Calculated properties

Within DFT-r2SCAN, a (10-11) slab of CuGaSn (R-3m) (thickness t = 11.0 Å) is found to have a specific surface energy of 0.82 J m-2.
A (11-20) slab of MgCd2S2Te (P3m1) (thickness t = 4.2 Å) was studied in DFT-r2SCAN, where its specific surface energy equals 0.31 J m-2.
A (100) slab of PdAuAg (C2) (thickness t = 9.2 Å) was studied in DFT-PBEsol, where its specific surface energy equals 1.26 J m-2.
The (110) surface of MoNi2Cu (P4/mmm) (5.5 Å film) was studied in DFT (LDA) (remark: doubtful: it includes the strain energy of another functional's geometry), where its specific surface energy equals 2.86 J m-2.
Within PET-MAD-S 1.6 (machine-learned potential), a (100) slab of Mg6AuGa (I4/mmm) (thickness t = 7.4 Å) is found to have a specific surface energy of 0.70 J m-2.
Within r2SCAN+rVV10, a (010) slab of Ni3Sb2As2 (P21/c) (thickness t = 6.4 Å) is found to have a specific surface energy of 1.16 J m-2.
Within DFT-HSE06, a (11-20) slab of Ga2Al2P3As (P3m1) (thickness t = 5.8 Å) is found to have a specific surface energy of 0.83 J m-2.
Within PET-OMAD-S (machine-learned potential), a (010) slab of SrSn2Se3 (Pmc21) (thickness t = 11.0 Å) is found to have a specific surface energy of 0.39 J m-2.